DFT results

crystal & space group & theory & electron-phonon resistivity at 300 K [μΩ·cm] \\
\hline
Ru3 W1 & P$\bar{6}$m2, hexagonal & r2SCAN & 18 \\
SrPd3Ag2 & P6/mmm & r2SCAN & 11 \\